Calculated properties

4H-silicon carbide, antisite carbon on the silicon sublattice neighboring a fluorine atom occupying a carbon lattice site, 4H polytype, charge 0, spin 1/2, on the hexagonal site of Si and the quasi-cubic site of C, about Cs symmetry, nucleus: Si with 4 C at 1.89 to 1.93 Å, 3.02 Å from the atom with the most spin, mean of 2 alike / hybrid DFT (HSE06) (remark: the isotropic part lacks core polarization) / ²⁹Si A-tensor principal component of least magnitude -19.0 MHz / ²⁹Si principal hyperfine coupling constant (intermediate in magnitude) -19.8 MHz / silicon-29 hyperfine interaction along the principal axis of strongest coupling -24.3 MHz